Calculated properties

Within PBE, La2CsF7 (C2/c) is found to have a magnetic moment per atom of 0.00 μB/atom.
CuK2O2 (Immm) was studied in r2SCAN+rVV10, where its magnetic moment per atom equals 0.00 μB/atom.
Within r2SCAN0, LuLiRb2F6 (Fm-3m) is found to have a magnetic moment per atom of 0.00 μB/atom.
Tm3O3ICl2 (R-3) was studied in PBE (remark: 4f moments left out), where its magnetic moment per atom equals 0.00 μB/atom.
NaKCsSb (F-43m) was studied in HSEsol, where its magnetic moment per atom equals 0.00 μB/atom.
Within r2SCAN+rVV10, SnPdTl2Se4 (I4/mcm) is found to have a magnetic moment per atom of 0.00 μB/atom.
Within r2SCAN, VLiN2 (R-3m) is found to have a magnetic moment per atom of 0.00 μB/atom.
Within r2SCAN0, bridgmanite (MgSiO3) (Pnma) is found to have a magnetic moment per atom of 0.00 μB/atom.
Within PBE, LiGaSe2 (I-42d) is found to have a magnetic moment per atom of 0.00 μB/atom.
Within r2SCAN, BeB2S4 (I-4) is found to have a magnetic moment per atom of 0.00 μB/atom.
AgCs4I3 (Pm-3m) was studied in r2SCAN+rVV10, where its magnetic moment per atom equals 0.00 μB/atom.
CuZr5Sb3 (P63/mcm) was studied in r2SCAN+rVV10, where its magnetic moment per atom equals 0.00 μB/atom.
Within r2SCAN, Al4Cr2Sc (I4/mmm) is found to have a magnetic moment per atom of 0.00 μB/atom.
Sn2MnLi3O7 (C2/c) was studied in r2SCAN+U, where its magnetic moment per atom equals 0.00 μB/atom.
Rb3Mo2Cl9 (P63/mmc) was studied in r2SCAN+rVV10, where its magnetic moment per atom equals 0.00 μB/atom.
ScFeLiS3 (C2/m) was studied in r2SCAN+rVV10, where its magnetic moment per atom equals 0.00 μB/atom.